Calculated properties

With r2SCAN + harmonic transition-state theory, we obtain for a regular Si-Si bond near the interface of SiO2 on Si0.75Ge0.25(001) strained to Si (1.5 Å into the Si0.75Ge0.25 from interface 1, total charge +1, reaction: Si-H-Si → Si-Si + H on a nearby anion) (remark: one path at one site in one model; only H's modes are counted; no tunnelling; not checked against measurements) a forward kinetic isotope effect, k_H/k_D, at 125 °C of 2.2, a forward kinetic isotope effect, k_H/k_D, at 400 °C of 1.7, a hydrogen/deuterium rate ratio of the back reaction at 125 °C of 4.5 and a hydrogen/deuterium rate ratio of the back reaction at 400 °C of 2.6.

With r2SCAN + harmonic transition-state theory, we obtain for a pristine Al-O bond near the interface of non-crystalline Al2O3 on β-Ga2O3(-201) (1.1 Å into the amorphous Al2O3 from interface 2, total charge 0, reaction: Al-O + H2 → Al-H + H-O) (remark: one path at one site in one model; only H's modes are counted, with one too many at the saddle; no tunnelling; not checked against measurements) a forward kinetic isotope effect, k_H/k_D, at 125 °C of 1.3 and a forward kinetic isotope effect, k_H/k_D, at 400 °C of 1.3.

Calculations on near-interfacial oxygen vacancy in the HfO2/Ge(001) system (0.4 Å into the amorphous HfO2 from interface 1, the upper (001) face of Ge against HfO2, total charge +2, reaction: H in the O vacancy + H on a nearby anion → the vacancy + H2) with r2SCAN + harmonic transition-state theory (remark: one path at one site in one model; only H's modes are counted; no tunnelling; not checked against measurements) yield a forward kinetic isotope effect, k_H/k_D, at 125 °C of 3.1, a forward kinetic isotope effect, k_H/k_D, at 400 °C of 2.1, a hydrogen/deuterium rate ratio of the back reaction at 125 °C of 3.0 and a hydrogen/deuterium rate ratio of the back reaction at 400 °C of 2.3.

Calculations on an S vacancy near the interface of amorphous Al2O3 on single-layer MoS2 (1.5 Å into the monolayer MoS2 from interface 2, total charge +1, reaction: H in the S vacancy → the vacancy + H on a nearby anion) with r2SCAN+rVV10 + harmonic transition-state theory (remark: one path at one site in one model; only H's modes are counted; no tunnelling; not checked against measurements) yield a forward kinetic isotope effect, k_H/k_D, at 125 °C of 1.0, a forward kinetic isotope effect, k_H/k_D, at 400 °C of 1.1, a hydrogen/deuterium rate ratio of the back reaction at 125 °C of 3.4 and a hydrogen/deuterium rate ratio of the back reaction at 400 °C of 2.2.

With r2SCAN + harmonic transition-state theory, we obtain for a N3≡Ga• dangling bond near the Si3N4/Al0.25Ga0.75N polar-face interfaces (0.6 Å into the Al0.25Ga0.75N from interface 1, the metal face, (0001), of Al0.25Ga0.75N against Si3N4, total charge 0, reaction: Ga-H → bare Ga + H on a nearby anion) (remark: one path at one site in one model; a route with other bond changes is lower; only H's modes are counted; no tunnelling; not checked against measurements) a forward kinetic isotope effect, k_H/k_D, at 125 °C of 1.5 and a forward kinetic isotope effect, k_H/k_D, at 400 °C of 1.4.

With r2SCAN + harmonic transition-state theory, we obtain for an O vacancy near the interface of SiO2 on the polar faces of Al0.25Ga0.75N (1.4 Å into the amorphous SiO2 from interface 1, the metal face, (0001), of Al0.25Ga0.75N against SiO2, total charge +1, reaction: H in the O vacancy → the vacancy + H on a nearby anion) (remark: one path at one site in one model; only H's modes are counted; no tunnelling; not checked against measurements) a forward kinetic isotope effect, k_H/k_D, at 125 °C of 2.3 and a forward kinetic isotope effect, k_H/k_D, at 400 °C of 1.7.

With r2SCAN + harmonic transition-state theory, we obtain for O-vacancy defect near the interface of an amorphous Hf0.5Zr0.5O2 film on amorphous SiO2 (0.8 Å into the amorphous SiO2 from interface 1, total charge +1, reaction: H in the O vacancy → the vacancy + H on a nearby anion) (remark: one path at one site in one model; only H's modes are counted; no tunnelling; not checked against measurements) a forward kinetic isotope effect, k_H/k_D, at 125 °C of 2.6, a forward kinetic isotope effect, k_H/k_D, at 400 °C of 1.9, a hydrogen/deuterium rate ratio of the back reaction at 125 °C of 4.3 and a hydrogen/deuterium rate ratio of the back reaction at 400 °C of 2.5.

Calculations on O-vacancy defect near the interface of an amorphous La2O3 film on amorphous SiO2 (0.8 Å into the amorphous La2O3 from interface 2, total charge +1, reaction: H in the O vacancy → the vacancy + H on a nearby anion) with r2SCAN + harmonic transition-state theory (remark: one path at one site in one model; only H's modes are counted; no tunnelling; not checked against measurements) yield a forward kinetic isotope effect, k_H/k_D, at 125 °C of 2.2, a forward kinetic isotope effect, k_H/k_D, at 400 °C of 1.7, a hydrogen/deuterium rate ratio of the back reaction at 125 °C of 3.9 and a hydrogen/deuterium rate ratio of the back reaction at 400 °C of 2.3.